First-principles data

| Compound | Case | Theory | Remark | Result |
|---|---|---|---|---|
| splitting of adsorbed Nb(CH3)3Cl2 into adsorbed Nb(CH2)(CH3)2Cl2 and one hydrogen adatom on Si-terminated NbSi2(10-12) with silicon predeposited at an areal density of 13.7 atoms/nm² | 1.53 nm² of surface per periodic cell | RPBE//rev-vdW-DF2 | the layer has a lower arrangement that the search missed; it binds differently on the clean surface | ΔEa,app (covered − clean), with gas-phase reference states 0.46 eV |
| amorphous In-Ga-Zn oxide (In:Ga:Zn = 1:3:2) | O atom (bonded to 3 Ga; 2.72 Å from the defect) at an O vacancy holding two H (charge +2; as one H on metal and a hydroxyl; the missing O was bonded to 1 Ga and 3 Zn; nearest metals Zn at 1.8 Å, Zn at 1.9 Å, Ga at 2.2 Å, Zn at 2.9 Å and Ga at 3.3 Å) | LAK on r²SCAN geometries | such values missed their lab check; a learned potential made the glass | C_Q(¹⁷O) 4.02 MHz |
| regular C-C bond with added NH near the interface of SiO2 on the polar faces of 4H-SiC (model 4) | 1.1 Å inside 4H-SiC from interface 1, SiO2/4H-SiC on the (0001) Si face | HSE06 | one site in one model; one charge is only metastable; a lower structure may be missing; the defect moves or rebonds away from this site; its depth differs with its charge; this method missed its lab check | thermodynamic transition level ε(+2/+1) relative to the 4H-SiC valence band maximum -0.06 eV |
| Hf0.5Zr0.5O2 in space group Pca2₁ (No. 29) | (101)-oriented film at -1% epitaxial strain, biaxial, one Hf16Zr16O64 special quasirandom structure, uniform switching through the Pbcm phase, oxygen ions passing through the cation planes | PBEsol | not checked against measurements | ΔEsw (switching barrier) 144.5 meV per formula unit; ferroelectric polarization Ps along c, half of the total reversal 2P_s 66.0 μC cm⁻² |